First-principles data

Calculations on NiAuP in P4/nmm with HSE06 yield an average DOS within approximately ±0.2 eV of the Fermi level of 0.493 states/eV per atom.
Calculations on Cu4AgTa in F-43m with HSE06 yield an average DOS within approximately ±0.2 eV of the Fermi level of 0.198 states/eV per atom.
With AM05, we obtain for CoRu3V4 in P4/mmm an average DOS within approximately ±0.2 eV of the Fermi level of 1.329 states/eV per atom, an electron spin polarization in an energy window around E_F of -11.03 % and a largest atomic spin magnetic moment of 0.815 Bohr magnetons.
Calculations on PtNbSe2Te2 in P-3m1 with r2SCAN+rVV10 yield an average DOS within approximately ±0.2 eV of the Fermi level of 0.395 states/eV per atom.